DFT results

Calculations on rubidium hexatitanate [C2/m] with r²SCAN yield a mass density of 4.05 g/cm3, a formation energy ΔEcp relative to the most competing phases of -15 meV per atom and a cohesive energy of the solid of 6.35 eV atom⁻¹.
Calculations on the zirconium tungsten oxide ZrWO5 [C2/c] with G0W0 with the Bethe-Salpeter equation (from r²SCAN) yield a computed Eg^opt (G0W0+BSE) of 4.41 eV, a lowest direct exciton energy (G0W0+BSE) of 4.44 eV and a computed exciton binding energy included in the optical gap of 0.66 eV.
With HSE06, we obtain for cubic lead(II) zirconate a computed minimum direct energy gap of 3.48 eV and a computed band gap with SOC of 3.10 eV.
Calculations on the zirconium titanium sulfide ZrTi15S32 [R-3m] with r²SCANh yield a computed band gap Eg of 0.3 eV.
With r²SCANh, we obtain for Na2CdSiS4 [Pmn2_1] (spin polarization neglected) a cell volume per atom of 24 Å3/atom.
With a hydrogen-like model (on r²SCAN+rVV10's band mass), we obtain for interstitial Cu in AgMg2InSe4 [Cm] (remark: a hydrogen-like estimate) a donor depth below Ec of 0.03 eV and a deepest defect level measured from the nearest band edge of 0.03 eV.
Calculations on Ca5Sn2 intermetallic [Cccm] with r²SCAN yield a ΔHf of -0.6 eV atom⁻¹.
Calculations on BaCa2(AsO4)2 [R-3] with r²SCAN yield a B0 of 88 GPa.
Calculations on the (100) surface of Sc6Ni5Ru [Cmmm] with r²SCAN (remark: on (100), S next to Ru and Sc, H to Ni and Sc) yield an energy of dissociatively adsorbed H2S with adjacent fragments, using the r²SCAN functional of -2.81 eV.
With r²SCAN+rVV10, we obtain for Y6CoBi2 intermetallic [Imm2] a mass density of 6.71 g/cm3, a formation energy ΔEcp relative to the most competing phases of 13 meV per atom, a cohesive energy of the solid of 4.58 eV atom⁻¹ and a DOS at EF of 0.47 per eV per atom.
With r²SCAN, we obtain for Y2PdGa intermetallic [Pmma] a cell volume per atom of 23 Å3/atom.
Calculations on interstitial B in Zr3TiN4 [R-3m] with r²SCAN yield a V(host + one B atom) − V(host) of 8.8 Å^3 and a change in total magnetic moment of the cell on adding one B atom of 0.00 Bohr magnetons.
Calculations on the barium tantalum nitride Ba2TaN3 [C2/c] with r²SCAN yield a mass density of 6.79 g/cm3, a formation energy ΔEcp relative to the most competing phases of -256 meV per atom and a cohesive energy of the solid of 5.70 eV atom⁻¹.
With r²SCAN, we obtain for the (20-21) surface of CeCo4B [P6/mmm] an E_surf of 2.1 J/m2.
Calculations on bismuth magnesium titanate [R3] with r²SCAN+rVV10 yield a mass density of 7.85 g/cm3, a formation energy ΔEcp relative to the most competing phases of 6 meV per atom and a cohesive energy of the solid of 5.21 eV atom⁻¹.
Calculations on the (100) surface plane of cerium rhodium arsenide CeRh2As2 [P4/nmm] with r²SCAN yield a work function φ of 4.0 eV.
Calculations on TiPtGa intermetallic [P6_3/mmc] with r²SCAN yield a cell volume per atom of 15 Å3/atom.
With the study of doping limits (r²SCAN, against HSE06's band edges), we obtain for the calcium cadmium zinc oxide Ca14CdZnO16 [P4mm] an n-type Fermi-level pinning position below the conduction band edge of 1.75 eV and a p-type doping limit relative to the valence band maximum of 0.49 eV.
With r²SCAN, we obtain for the (001) surface plane of scandium cobalt phosphide Sc3Co4P4 [Immm] a work function φ of 4.3 eV.
Calculations on cubic PbHfO3 [Pm-3m] with DD-RSH-CAM with spin-orbit coupling yield a computed excess of the smallest direct bandgap over the fundamental bandgap at the DD-RSH-CAM level of 0.00 eV.
With r²SCAN+rVV10, we obtain for caesium tungstate [C2/m] a magnetization M of 0.0 μB/atom.
Calculations on CaMn4O8 [P-1] with r²SCAN+U yield a magnetization M of 0.0 μB/atom.
With r²SCAN, we obtain for a dilute La dopant in scandium hafnium nitride ScHf2N2 [Immm] an enthalpy of dissolution per La atom of 1.31 eV, an enthalpy of dissolution per La atom at saturation of 1.31 eV and a ΔV_rel(La) of 11.3 Å^3.
With the study of a defect (r²SCAN+rVV10, against HSE06's band edges), we obtain for C_Te in Cd2TeSe [P-4m2] a defect formation energy E_f (EF at midgap, most favorable chemical potentials) of 4.63 eV.